- Ti on Nb's site in amorphous Ni60Nb40, mean over sites: PBEsol on r2SCAN geometries (remark: not checked against measurements; a learned potential made the glass; only 2 sites gave a value; sites were chosen for an easy hop of the host's atom) E_b(solute–V_Nb), neighbouring pair, positive for attraction 0.00 eV, migration energy for exchange with a neighbouring Nb vacancy 0.59 eV